DFT results

Within r2SCAN meta-GGA, cleavage through a sheet of Nb on Rh sites in the (111) plane of rhodium (Fm-3m) (niobium sheet concentration 4.0/nm², equivalent to 1 in every 4 primitive planar cells, neutral supercell, split at an interlayer distance of 2.19 Å) (remark: this method missed its lab check; r2SCAN probably overstates the clean faces' magnetism) is found to have an E<sub>seg</sub> per Nb atom (bulk → relaxed cleavage surface, negative values weaken cohesion) of 0.35 eV and a relative change in relaxed W<sub>sep</sub> vs. the pure crystal of 4.9 %.